Computed values

Task: estimate the rev-vdW-DF2 result for the band of the symmetric C-H stretch of CH3 bonded to Si (2 modes per cell) at the reacting site after the step O-H* + SiMe3(OMe) → O-SiMe2(OMe)* + CH4 on SiO2(101) (α-cristobalite, 4.9 single silanols/nm²) (1.6 nm² surface cell) (remark: the product may have lower forms).
Answer: average bond length for the stretching mode 1.102 Å